Simulation summary

H at the symmetric [11̄00] tilt grain boundary with (112̄1) boundary plane in hcp Ru (1 solute atom per 0.84 nm²) was studied in RPBE (remark: the same calculation in r2SCAN missed its lab check), where its lowest segregation energy, referenced to an interstitial site in bulk Ru (negative values favour segregation) equals 0.01 eV.